Compound & Symmetry & Case & Method & Migration barrier for interstitial Cu in all three directions [eV] \\
\hline
La3GaO6 & No. 36 & ion: Cu, by: interstitial, directions: 3 & r2SCAN (on a learned potential's structures, which DFT didn't relax again where its forces were small, with any size correction from that potential's own relaxations) & 0.62 \\